Computed values

compound, case, functional, remark, adsorption energy (negative if bound) [eV]
Al(CH₃)₃ adsorbed on Ru(0001) precovered with 3.1 Me-amd per nm², "1.59 nm² cell, Me-amd: N,N'-dimethylacetamidinate", r2SCAN+rVV10//rev-vdW-DF2, the same calculation in rev-vdW-DF2 missed its lab check on clean surfaces; a pose with a barely broken bond is lower; an adsorbed state may be short-lived; it may split as it lands, -0.57